When the La-Y-Bi compound LaY5Bi6 (space group C2/m) is calculated with PBEsol, the E_f is -0.97 eV atom⁻¹.
We ran OFR2 on strontium nitride hydride (Sr2NH) (space group Fd-3m) (remark: doubtful: it includes the strain energy of another functional's geometry) and found that its E_f is -0.75 eV atom⁻¹.
When palladium gold germanide (Pd8AuGe2) (space group C2/m) is calculated with vdW-DF (remark: doubtful: it includes the strain energy of another functional's geometry), the E_f is -0.20 eV atom⁻¹.
We ran RPA@r2SCAN on nickel dioxide (NiO2) (space group Fm-3m) and found that its E_f is -0.24 eV atom⁻¹.
When Ca3MgN2P2Zn2 (space group Pm) is calculated with HSE06 (remark: doubtful: it includes the strain energy of another functional's geometry), the E_f is -0.80 eV atom⁻¹.
We ran optB88-vdW on SSc2Si (space group R-3m) (remark: doubtful: it includes the strain energy of another functional's geometry) and found that its E_f is -1.49 eV atom⁻¹.
We ran PBEsol on Au2HgS2Se2Si (space group Fmm2) and found that its E_f is -0.17 eV atom⁻¹.
We ran r2SCAN on GeMnS4 (space group C2/m) (remark: doubtful: it includes the strain energy of another functional's geometry) and found that its E_f is -0.54 eV atom⁻¹.
When titanium aluminum carbide (Ti2AlC) (space group R3m) is calculated with N12 (remark: doubtful: it includes the strain energy of another functional's geometry), the E_f is -0.70 eV atom⁻¹.
When lanthanum cobalt phosphide (LaCo2P) (space group Cmmm) is calculated with MACE-MPA-0 (machine-learned potential), the E_f is -0.63 eV atom⁻¹.
We ran r2SCAN+D3(BJ) on ordered In0.875Ga0.125Se0.625S0.375 (space group P3m1) and found that its E_f is -0.68 eV atom⁻¹.
When SrCuSb (space group P63/mmc) is calculated with LDA (remark: doubtful: it includes the strain energy of another functional's geometry), the E_f is -0.71 eV atom⁻¹.
We ran PET-OMat-S (machine-learned potential) on lanthanum zirconium phosphide (LaZrP2) (space group R-3m) and found that its E_f is -1.48 eV atom⁻¹.
We ran rVV10 on GeSe4Sn2Zn (space group Pm) and found that its E_f is -0.41 eV atom⁻¹.
We ran PET-OMat-S (machine-learned potential) on the Hf-Mn-Co compound Hf5MnCo4 (space group P4/mmm) and found that its E_f is -0.38 eV atom⁻¹.
We ran HSE06 on ordered SrSb1.5As0.5P (space group P1) and found that its E_f is -0.54 eV atom⁻¹.
We ran optPBE-vdW on the Rh-Co compound Rh3Co2 (space group R-3m) and found that its E_f is 0.06 eV atom⁻¹.
We ran PET-OMat-S (machine-learned potential) on the V-Re-Fe compound VReFe4 (space group F-43m) and found that its E_f is -0.03 eV atom⁻¹.
When the Hf-Pd compound HfPd8 (space group I4/mmm) is calculated with AM05, the E_f is -0.45 eV atom⁻¹.
When K3SeTaTe3 (space group R3m) is calculated with r2SCAN, the E_f is -1.06 eV atom⁻¹.
When lead scandium oxide (Pb3Sc4O9) (space group R3) is calculated with HSE06 (remark: doubtful: it includes the strain energy of another functional's geometry), the E_f is -2.64 eV atom⁻¹.
When ordered Hf0.5Ti2.5C2 (space group P3m1) is calculated with r2SCAN+D3(BJ)-ATM, the E_f is -0.85 eV atom⁻¹.
When GeHf3Si2Zr3 (space group P-62m) is calculated with PBEsol, the E_f is -0.69 eV atom⁻¹.
When the Cu-Ti compound Cu8Ti3 (space group C2/m) is calculated with PBEsol, the E_f is -0.06 eV atom⁻¹.
When hafnium molybdenum germanide (Hf2MoGe2) (space group P4/mbm) is calculated with HSE06, the E_f is -0.70 eV atom⁻¹.
We ran SevenNet-0 (machine-learned potential) on the Fe-Co compound Fe7Co (space group R-3m) and found that its E_f is -0.03 eV atom⁻¹.
When ordered Rb3OCl0.5Br0.5 (space group Cmmm) is calculated with WC (remark: doubtful: it includes the strain energy of another functional's geometry), the E_f is -1.36 eV atom⁻¹.
When Ag2NiCuAl6 (space group Amm2) is calculated with HSE06 (remark: doubtful: it includes the strain energy of another functional's geometry), the E_f is -0.08 eV atom⁻¹.
When lanthanum copper fluoride (LaCuF4) (space group P4/mmm) is calculated with HSE06, the E_f is -3.20 eV atom⁻¹.
We ran r2SCAN on Al2CuPTe2 (space group I-4m2) and found that its E_f is -0.50 eV atom⁻¹.
Measurements on WO3 (monoclinic, P21/c) find a formation enthalpy of -842.7 kJ/mol (298 K). We ran PBEsol on WO3 (space group P4/nmm) and found that its E_f is -2.18 eV atom⁻¹.
We ran HSE06 on BInNa2O4 (space group I-4) and found that its E_f is -1.91 eV atom⁻¹.